Computed values

1. tetragonal Nb$_{4}$N$_{3}$, Co$_{\mathrm{Nb}}$ (5-fold site), sublattice concentration 1/20: PBEsol DOS near E$_{F}$ (about ±0.4 eV) 0.432 states/eV per atom, spin polarisation in the vicinity of the Fermi level -3.54 %, net spin magnetisation per cell 2.112 μ_B, maximum spin magnetic moment on a single atom 1.756 μ_B
2. Au$_{6}$BaSi$_{8}$ (R$\bar{3}$), neutral Si$_{\mathrm{i}}$, 30-atom cell, μ$_{i}$ = μ$_{i}$(pure element): PET-OMat-S (machine-learned potential) ΔE$_{f}$ 1.39 eV